Calculated properties

HSE06 predicts that the point defect Va_{Cd}^{×} (site 5 of 6) in Cd6SSe4Te (No. 8) (36-atom cell, chemical potentials of the pure elements) (remark: doubtful: it includes the strain energy of another functional's geometry) has an E_form of 4.3 eV.

r2SCAN+D3(BJ)-ATM gives Ba5SrSO5 (No. 8) an average volume per atom of 22 Å^3/atom.

r2SCAN predicts that Pb2TiRuO6 (No. 6) (remark: doubtful: it includes the strain energy of another functional's geometry) has a mixing energy relative to PbRuO3 and PbTiO3 in the P21/m structure of 27.45 meV atom⁻¹.

rVV10 predicts that an ultrathin sheet of Pt3TeS2Se3 (No. 8) (1-layer-thick film) has an energy of cleavage of 0.5 J/m2.